First-principles data

The band of the Si-O stretch of OH bonded to Si (mixed with the bend of OH bonded to Si; the lower in wavenumber of 2 such; one mode per cell) at the reacting site after the step O-HfCl2(OH)* + H2O → O-HfCl(OH)2* + HCl (earlier: HfCl4 binds at O-H and loses Cl as HCl, then H2O replaces the grafted group's Cl with OH, releasing HCl) on (101)-oriented alpha-cristobalite SiO2 with 4.9 Q3 Si-OH surface sites per nm² (in-plane cell area of 1.6 nm²) was studied in r2SCAN+rVV10 (remark: the product may have lower forms), where its average length of the stretching bonds equals 1.614 Å, its Cartesian force constant of the bonded pair projected onto the bond axis equals 28.0 eV/Å² and its share of the assigned vibration in the band equals 46 %.